Simulation summary

## gaseous i-C3F7CN, name: heptafluoroisobutyronitrile
G0W0@ωB97X-D3(BJ)//ωB97X-D3(BJ) results
remark: not checked against measurements
binding energy of occupied level 11 (counted from the highest, with levels of like energy grouped): 20.2 eV
binding energy of occupied level 12 (counted from the highest, with levels of like energy grouped): 21.1 eV
binding energy of occupied level 13 (counted from the highest, with levels of like energy grouped): 21.7 eV
binding energy of occupied level 14 (counted from the highest, with levels of like energy grouped): 22.1 eV
binding energy of occupied level 15 (counted from the highest, with levels of like energy grouped): 24.0 eV
binding energy of occupied level 16 (counted from the highest, with levels of like energy grouped): 25.1 eV